DFT results

Rb2CaCl2I2 (#139), +1% biaxial strain in the (001) plane by LDA -> strain-induced change in total energy 1.270 meV/atom, mean in-plane normal stress in the tension-positive convention 0.567 GPa
niobium pentoxide (Nb2O5) (#12), -0.8% uniaxial strain along [100] by PBEsol -> frequency of the lowest Γ-point optical mode (negative values denote imaginary frequencies) 90.63 cm^-1, average ε∞ 4.279, static refractive index n(0) averaged over directions 2.068; vs measured: unstrained Nb2O5 (B, C2/c): refractive index = 2.64 (at 632.8 nm)
GePbC3 (#166) by optB88-vdW -> computed energy band gap 0.00 eV
Mg2ZnCdS4 (I-4) by r²SCAN -> electron band mass 0.24 m_e
GeSb2Te4 (R3m), +2% biaxial strain in the (0001) plane, other dimensions held by r²SCAN+rVV10 -> strain-induced change in total energy 7.224 meV/atom, mean in-plane normal stress in the tension-positive convention 1.756 GPa
Cu2AgSn2 (#164) by PBEsol -> electron-phonon resistivity at 300 K 12.4 μΩ cm
MoNbNi (#46) by HSE06 -> average DOS within approximately ±0.2 eV of the Fermi level 0.582 states/eV per atom
In2SSe2 (Imm2) by PBEsol -> atomic volume 27.7 Å3/atom
Lu2CN2O2 (#194) by HSE06+BSE (remark: doubtful) -> ground-state direct-exciton binding energy 0.705 eV, index of refraction n at a wavelength of 589 nm accounting for electron-hole attraction 2.001
2H-niobium disulfide (#194), -2.4% biaxial strain in the (0001) plane by rVV10 -> average DOS within approximately ±0.2 eV of the Fermi level 0.873 states/eV per atom, strain-induced change in total energy 16.27 meV/atom, mean in-plane normal stress in the tension-positive convention -5.851 GPa
MoNi2Al (#123) by SCAN+rVV10 -> atomic volume 12.1 Å3/atom
LaYLuAlO6 (#146) by PBEsol (remark: doubtful: two programs disagree under PBEsol) -> electron band mass 0.82 m_e